Calculated properties

[DFT (LDA)] CSi5N8 (F-43m, No. 216): computed smallest direct gap = 2.122 eV
[HSE06@PBE] LiBGeO4 (I-4, No. 82), +2.4% (001) biaxial strain, out-of-plane dimension fixed: computed smallest direct gap = 6.737 eV